DFT results

formula	symmetry	system	theory	remark	result
HfNb2Mo3	P4/mmm	Ta substituting for Nb, 1 in 8	HSE06	-	electronic density of states near the Fermi level (within about 0.4 eV) 0.902 states/eV per atom
SnMo2Se6	#8	-	LDA	-	electronic density of states near the Fermi level (within about 0.4 eV) 0.332 states/eV per atom
Ag3Au2	#12	neutral boron in an interstitial position (B_i), 30-atom cell	HSE06	-	electronic density of states near the Fermi level (within about 0.4 eV) 0.241 states/eV per atom
Mn2Fe9Pt	P2/m	Cu substituting for Mn, 1 in 6	r²SCAN	-	electronic density of states near the Fermi level (within about 0.4 eV) 0.672 states/eV per atom; spin polarisation in the vicinity of the Fermi level -58.20 %; net spin magnetization integrated over the cell 93.71 μ_B; max. atomic spin moment ms 3.502 μ_B
Co3Ga2Ge	Cmmm	Al substituting for Ge, 1 in 4	optPBE-vdW	-	electronic density of states near the Fermi level (within about 0.4 eV) 0.568 states/eV per atom; spin polarisation in the vicinity of the Fermi level 21.62 %; net spin magnetization integrated over the cell 5.09 μ_B; max. atomic spin moment ms 0.474 μ_B
Cu10MgSr	#47	-	r²SCAN+SOC	-	electronic density of states near the Fermi level (within about 0.4 eV) 0.320 states/eV per atom
Al5Pd	#140	aluminum-site cadmium (Cd_Al) (9-fold site), 1 in 40	r²SCAN	-	electronic density of states near the Fermi level (within about 0.4 eV) 0.263 states/eV per atom
Y2RhPt5	Pbam	neutral Pt-on-Rh antisite, 32-atom cell	HSE03	-	electronic density of states near the Fermi level (within about 0.4 eV) 0.644 states/eV per atom
Mo2WTa	#123	neutral tungsten vacancy (V_W), 32-atom cell	HSE06	-	electronic density of states near the Fermi level (within about 0.4 eV) 0.500 states/eV per atom
Rh6HfSb	#123	rhodium-site silver (Ag_Rh) (site 2 of 2), 1 in 24	r²SCAN+SOC	-	electronic density of states near the Fermi level (within about 0.4 eV) 0.706 states/eV per atom
Al6Ni2Pt3Co	#12	aluminum-site gallium (Ga_Al) (next to 2 Co, 2 Ni and 4 Pt), 1 in 12	r²SCAN	not the ground state	electronic density of states near the Fermi level (within about 0.4 eV) 0.338 states/eV per atom; spin polarisation in the vicinity of the Fermi level -7.34 %; net spin magnetization integrated over the cell 3.137 μ_B; max. atomic spin moment ms 1.477 μ_B
Ni3Co3WTa	#38	-	r²SCAN	-	electronic density of states near the Fermi level (within about 0.4 eV) 0.672 states/eV per atom
PdRhLa2Ge4	#6	neutral lanthanum vacancy (V_La) (next to 10 Ge, 4 Pd and 1 Rh), 32-atom cell	HSE06	-	electronic density of states near the Fermi level (within about 0.4 eV) 0.393 states/eV per atom
titanium(II) sulfide (TiS)	#187	titanium-site rhenium (Re_Ti), 1 in 18	r²SCAN	-	electronic density of states near the Fermi level (within about 0.4 eV) 0.379 states/eV per atom
ZnCo2Y6	#71	cobalt-site iron (Fe_Co) (9-fold site), 1 in 8	r²SCAN	doubtful	electronic density of states near the Fermi level (within about 0.4 eV) 0.908 states/eV per atom; spin polarisation in the vicinity of the Fermi level -7.82 %; net spin magnetization integrated over the cell 2.781 μ_B; max. atomic spin moment ms 2.385 μ_B
Y8SiAs4S3	#166	neutral arsenic vacancy (V_As) (site 2 of 2), 32-atom cell	r²SCAN	-	electronic density of states near the Fermi level (within about 0.4 eV) 0.293 states/eV per atom
In2TaNbN4	P-6m2	C substituting for N (next to 3 In and 3 Nb), 6.25% C	rev-vdW-DF2	-	electronic density of states near the Fermi level (within about 0.4 eV) 0.176 states/eV per atom
Cu2InO4	I41/a	neutral In-on-Cu antisite, 28-atom cell	r²SCAN+rVV10	-	electronic density of states near the Fermi level (within about 0.4 eV) 0.210 states/eV per atom; spin polarisation in the vicinity of the Fermi level 81.35 %; net spin magnetization integrated over the cell 3.999 μ_B; max. atomic spin moment ms 0.516 μ_B
K3ZnF6	I4/m	-	MS-PBEl	-	electronic density of states near the Fermi level (within about 0.4 eV) 0.560 states/eV per atom
Cu4IrNb	#216	copper-site zinc (Zn_Cu), 1 in 16	GGA-PBEsol	-	electronic density of states near the Fermi level (within about 0.4 eV) 0.395 states/eV per atom
SnGeSi4	#156	-	GGA-PBEsol	-	electronic density of states near the Fermi level (within about 0.4 eV) 0.104 states/eV per atom
AlPt3	#140	aluminum-site lithium (Li_Al), 12.5% Li	HSE06	-	electronic density of states near the Fermi level (within about 0.4 eV) 0.496 states/eV per atom
BaMg2Ag4Zn	R-3m	Li substituting for Ag (13-fold site), 1 in 16	r²SCAN+SOC	-	electronic density of states near the Fermi level (within about 0.4 eV) 0.422 states/eV per atom
hcp Al	P63/mmc	Li substituting for Al, 1 in 36	MGGAC	doubtful	electronic density of states near the Fermi level (within about 0.4 eV) 0.341 states/eV per atom
Cd2Ba	#74	barium-site strontium (Sr_Ba), 1 in 8	GGA-PBEsol	-	electronic density of states near the Fermi level (within about 0.4 eV) 0.754 states/eV per atom
In3O4	I41/amd	Sn substituting for In (4-fold site), 1 in 12	LDA	-	electronic density of states near the Fermi level (within about 0.4 eV) 0.131 states/eV per atom
Al2NiNb	#123	aluminum-site cadmium (Cd_Al), 1 in 16	rVV10	-	electronic density of states near the Fermi level (within about 0.4 eV) 0.416 states/eV per atom
Zr2Ti5N7	I4/mmm	W substituting for Ti (site 3 of 3), 10% W	HSE06	-	electronic density of states near the Fermi level (within about 0.4 eV) 0.302 states/eV per atom
ZrTi3C2	P-3m1	-	HSE06	-	electronic density of states near the Fermi level (within about 0.4 eV) 0.542 states/eV per atom
NiRu2W	#123	nickel-site gold (Au_Ni), 1 in 8	r²SCAN	-	electronic density of states near the Fermi level (within about 0.4 eV) 0.667 states/eV per atom
AlScYMg	#216	-	HSE06	-	electronic density of states near the Fermi level (within about 0.4 eV) 0.480 states/eV per atom
AlMnCrMo	#216	-	GGA-PBEsol	-	electronic density of states near the Fermi level (within about 0.4 eV) 0.766 states/eV per atom; spin polarisation in the vicinity of the Fermi level -55.05 %; max. atomic spin moment ms 1.298 μ_B